Q: What does DFT-PBEsol give for NbP (niobium phosphide) in P6₃/mmc (NiAs-type input structure)?
A: The mass density is 6.634 g/cm3, the average nearest-neighbor distance ⟨d_NN⟩ is 2.523 Å, the cell parameter a is 3.271 Å, the c-axis length is 6.691 Å and the smallest separation between any niobium atom and another atom is 2.523 Å.
Measurements on NbP (tetragonal, I41md) find a density of 6.5 g/cm³ (298 K).

Task: estimate the PBEsol+U result for AgCrO2 in P2/m (remark: doubtful).
Answer: hole conductivity effective mass (directional harmonic mean) 1.425 mₑ

Task: estimate the CHGNet 0.3.0 (machine-learned potential) result for GeSi₂N₄ in R3m (uniaxial [11̄00] strain of +2.4%).
Answer: E_strain 5.225 meV atom⁻¹ and uniaxial tensile stress (negative in compression) 7.437 GPa

Task: estimate the DFT (LDA) result for hcp cadmium in P6₃/mmc (remark: doubtful).
Answer: average Fermi velocity 14.95 10⁵ m/s

Q: What does DFT-PBE give for ordered Hg₀.₆₂₅Zn₀.₃₇₅S₀.₈₇₅Se₀.₁₂₅ in P3m1 (-1% equibiaxial strain in (112̄0))?
A: The cell parameter a is 4.079 Å, the c-axis length is 27.00 Å, the mass density is 6.348 g/cm3, the average nearest-neighbor distance ⟨d_NN⟩ is 2.476 Å, the shortest bond length from S to its first coordination sphere is 2.341 Å and the distance from S to its farthest first-shell neighbor is 2.571 Å.

Task: estimate the PET-MAD-S 1.6 (machine-learned potential) result for a sheet of BiSbSeTe₂ (both in-plane lattice constants changed by +4%).
Answer: lowest Γ-point phonon frequency excluding acoustic modes (imaginary reported as negative) 35.72 cm⁻¹

Task: estimate the DFT-PBEsol result for Cd₆Se₅Te in P3m1.
Answer: Hill shear modulus 12.64 GPa, Young's modulus E in the Hill approximation 34.94 GPa, C11 66.40 GPa, C12 45.46 GPa, C13 35.76 GPa and C33 76.91 GPa

Q: What does AM05 give for Ba₂ZrPbO₆ in P4/mmm (remark: doubtful)?
A: The hole conductivity effective mass (directional harmonic mean) is 1.415 mₑ.